Computed values

BEEF-vdW predicts that SnPbSi<sub>2</sub>Te<sub>6</sub> (P312, trigonal) (remark: doubtful: the cell and its end members may not have kept one structure) has an energy of mixing from SnSiTe3 and PbSiTe3 in the P-31m structure of -13.67 meV/atom.